Calculated properties

rev-vdW-DF2 gives an Au dopant on a Pb site (site 2 of 2) in triclinic Pb3Sn2HgSe6 [P-1, #2] (1 in 9) a density of states within about 0.4 eV of the Fermi level of 0.240 states/eV per atom.

hybrid DFT (HSE06) predicts that AlB2-type MgB2 [P6/mmm, #191] has a density of states within about 0.4 eV of the Fermi level of 0.174 states/eV per atom.

hybrid DFT (HSE06) gives a Lu dopant on a Gd site in hexagonal GdCd2 [P6/mmm, #191] (25% Lu) a density of states within about 0.4 eV of the Fermi level of 0.501 states/eV per atom, a spin polarisation near the Fermi level of 16.42 %, a net spin moment of the cell of 23.38 μB and a largest spin moment on one atom of 7.469 μB.

DFT (r2SCAN) gives a neutral O interstitial in V2IrC [P63/mmc] (32-atom cell) a density of states within about 0.4 eV of the Fermi level of 0.586 states/eV per atom.

DFT (r2SCAN) gives a Si dopant on an Al site in rhombohedral Sc4Cu2GaAl [R-3m, #166] (1 in 4) a density of states within about 0.4 eV of the Fermi level of 0.620 states/eV per atom.

DFT (r2SCAN) predicts that a Pt dopant on a Pd site in rhombohedral SrPdBi2O6 [R3, #146] (1 in 4) (remark: doubtful: the cells may differ in a second way, such as a distortion that only some of them made, so their differences needn't come from the stated change) has a lattice constant c of 14.98 Å and a change in volume per atom of 1.353 %.

HSE12 predicts that trigonal Ir3Si2 [P-3m1, #164] has a density of states within about 0.2 eV of the Fermi level of 0.160 states/eV per atom.

r2SCAN+SOC gives the (100) tetragonal MgGa2Al2 surface [I4/mmm, #139] (4.1 Å film) (remark: doubtful) a density of states within about 0.2 eV of the Fermi level of 0.343 states/eV per atom.

DFT-PBEsol gives a Co dopant on a Cd site in stannite-type Cu2CdSiTe4 (1 in 4) a substitution energy of 1.49 eV.

hybrid DFT (HSE06) predicts that the (110) tetragonal Ni4AgAl5 surface [P4/mmm, #123] (8.1 Å film) has a density of states within about 0.2 eV of the Fermi level of 0.333 states/eV per atom.

DFT-PBEsol gives La3ZnO6 [Cmc21] a density of states within about 0.4 eV of the Fermi level of 0.906 states/eV per atom.

DFT-PBEsol gives cubic MgTi3C [Pm-3m, #221] a density of states within about 0.4 eV of the Fermi level of 0.647 states/eV per atom.

hybrid DFT (HSE06) gives rhombohedral BiSbIn2O6 [R3, #146] a computed band gap of 4.21 eV.

hybrid DFT (HSE06) predicts that Br substituting for S in Ni5GeS2 [I4/mmm] (1 in 8) (remark: doubtful) has a net spin moment of the cell of 0.024 μB.

hybrid DFT (HSE06) gives cubic CuGaGe [F-43m, #216] a computed band gap of 0.00 eV.

DFT-PBEsol gives monoclinic Zn4P2SbAs5 [Cm, #8] a formation energy of -0.01 eV per atom.